[r²SCAN] HfB2 (space group P6/mmm), Ta solute, rich limits set by the pure elements or spontaneous vacancies, ignoring other compounds (remark: this method missed its lab check; may not be converged with the cell's size; this route is in doubt): equilibrium activation energy for diffusion by the Hf vacancy mechanism, relative to its most stable site (Hf-rich limit) = 11.61 eV, equilibrium activation energy Q for diffusion via Hf vacancies in the B-rich limit, measured from its lowest-energy site = 8.40 eV
[r²SCAN] HfC (space group Fm-3m), Os solute, rich limits set by the pure elements or spontaneous vacancies, ignoring other compounds (remark: this method missed its lab check; this route is in doubt): equilibrium activation energy for diffusion by the Hf vacancy mechanism, relative to its most stable site (Hf-rich limit) = 12.24 eV, equilibrium activation energy Q for diffusion via Hf vacancies in the C-rich limit, measured from its lowest-energy site = 10.79 eV